isolated system of one neutral niobium atom and one neutral antimony atom, lowest state found, referenced to the free atoms by scalar-relativistic PBE0 (remark: not checked against measurements) -> interaction energy ΔE_int at 1.4 Å 49.92 eV, interaction energy ΔE_int at 1.5 Å 32.87 eV, interaction energy ΔE_int at 1.6 Å 21.18 eV, interaction energy ΔE_int at 1.8 Å 7.937 eV, interaction energy ΔE_int at 2 Å 1.412 eV, interaction energy ΔE_int at 2.2 Å -1.399 eV
the reaction AlH(CH3)2Cl* + Rh(CO)2* → Rh(CH3)(CO)2* + AlH(CH3)Cl* on Al/Rh-terminated RhAl(110) by harmonic transition-state theory on r2SCAN+rVV10//rev-vdW-DF2 (remark: the same calculation in rev-vdW-DF2 missed its lab check on barriers; a bond is so stretched that an adsorbate may be little more than its pieces; the barrier may be far too high, as the path may not begin at the reactant's lowest pose) -> log10 of the forward rate constant in site⁻¹ s⁻¹ at 200 °C and unit coverages -1.7, log10 of the forward rate constant in site⁻¹ s⁻¹ at 300 °C and unit coverages 0.7, log10 of the forward rate constant in site⁻¹ s⁻¹ at 400 °C and unit coverages 2.4
amorphous InGaZnO4 with 6.9 OH per nm², C atom (bonded to H and 2 C; one of 3 alike) of intact adsorbed MgCp2, coverage 0.86 per nm² by PBEsol ΔSCF on r2SCAN+rVV10 geometries (remark: not checked against measurements; one small patch, and a learned potential made the glass; the surface is metastable, as it has a lower form; partly dissociated, with a bond stretched by over 18%; a bond of the surface opens) -> C 1s XPS chemical shift vs. C bonded to H, 2 C and Mg in gaseous Cp2Mg -1.41 eV
α-quartz GeO2 (P3121), vacancy of O next to a vacancy of O, charge -1, spin 1/2, about C2 symmetry, nucleus: O with 2 Ge at 1.71 to 1.83 Å, 1.83 Å from the atom with the most spin, mean of 2 alike by DFT-HSE06 -> oxygen-17 hyperfine interaction tensor eigenvalue closest to zero -4.35 MHz, oxygen-17 hyperfine interaction tensor eigenvalue with the middle absolute value 6.64 MHz, largest-magnitude principal value of the ¹⁷O hyperfine tensor 6.88 MHz, core-polarization contribution to the ¹⁷O isotropic hyperfine coupling constant 2.68 MHz
SiO2 on Si(110), O atom (bonded to 2 Si at 1.62 to 1.67 Å with an angle of 128°; 5.7 Å from the defect's centre; 1.0 Å into the amorphous SiO2 from the interface) at interstitial H (charge -1; 4.5 Å into the Si from the interface) in a stack by r2SCAN ΔSCF on HSE06 geometries (remark: atoms' shifts narrowly missed their lab check; one small model of the interface) -> O 1s chemical shift relative to the same atom in the absence of the defect -0.30 eV
O vacancy with 2 added F atoms near the amorphous Al₂O₃/amorphous InGaZnO₄ interface, 2.4 angstroms inside the InGaZnO₄ (amorphous) from interface 1 by DFT-r2SCAN (remark: one site in one model; a nearby site is lower; a lower state of another sort isn't counted; a lower structure may be missing; not checked against measurements) -> Eb (positive = bound) vs. 2 isolated interstitial F atoms 6.3 Å into a-InGaZnO₄, EF at the VBM of a-InGaZnO₄ 0.91 eV, BE (positive if bound) vs. 2 separate interstitial F 6.3 Å into a-InGaZnO₄, EF at the a-InGaZnO₄ gap centre 2.46 eV
F_O defect in a-Ga-Zn-O (Ga/Zn = 5/1), O site, pre-defect bonds to Ga of 1.82/1.84/1.95 Å, EF = EC, vs. ½F₂ and ½O₂ by DD-PBE0 (remark: a learned potential made the glass; not checked against measurements; one site in one model; may include the glass's own relaxation; the ion has left its site, so it's more like an interstitial near a neutral vacancy) -> energy required to form the defect in charge state -1 -0.21 eV
O-terminated TiN(111) with 1 ML O on the sites of the next N layer and H on 1/3 of the O atoms, trimethylaluminium adsorbed, 0.93 nm² slab cell, gas phase at 10 Pa by transition-state theory on rev-vdW-DF2//r2SCAN+rVV10 (remark: not checked against measurements) -> log10 of the equilibrium fractional coverage of the molecular (non-dissociated) precursor state at 250 °C, ignoring its reactions -1.8
a-TiO₂ slab with 4.1 surface OH per nm², reaction O-H* + Ru(tmm)(CO)3 → O-Ru(CO)3(tmm·H)* (Ru(tmm)(CO)3 = tricarbonyl(trimethylenemethane)ruthenium) at a full inhibitor layer of aniline (bound by aniline + OH* → C6H6N* + H2O; 2.7 per nm²), less one molecule per cell,, in-plane cell area 1.46 nm² by r2SCAN+rVV10 (remark: not checked against measurements; one patch of a glass that a learned potential made) -> adsorbed-product state energy with respect to the isolated reactants -0.90 eV
aqueous conversion of [Ag(CN)(H2O)2] (distorted T-shaped, singlet, ligand bound by 1 C) to [Ag(CN)(H2O)] (linear, singlet, ligand bound by 1 C), balanced by liquid water; ligand, in any protonation state: cyanide by r2SCAN-D4/SMD//B3LYP-D4 with no outer waters (remark: not checked against measurements) -> standard Gibbs energy change at 25 °C -2.5 kJ/mol
gaseous Sn(NMe2)4, name: tetrakis(dimethylamido)tin (TDMASn) by r2SCAN-D4//ωB97X-D3(BJ) (remark: not checked against measurements) -> vertical ionisation energy (VIE) 6.75 eV, AIE 6.77 eV, adiabatic EA 0.60 eV, anion vertical electron detachment energy (VEDE) 1.45 eV
AlIr (Pm3̄m), Pᵢ defect, PH₃/H₂ atmosphere at 1 bar per gas, in the absence of compound formation by DFT-r2SCAN (remark: not checked against measurements; the real crystal is probably full of vacancies, unlike this ideal one; the small cell strains the interstitial, raising its energy) -> log₁₀ solubility of P (P/host atomic ratio) at 100 °C -92.5, log₁₀ solubility of P (P/host atomic ratio) at 400 °C -50.7, log₁₀ solubility of P (P/host atomic ratio) at 800 °C -31.3